Computed values

r2SCAN run on As2 In5 Sb3 (No. 160) finished: volume = 32.5 A^3/atom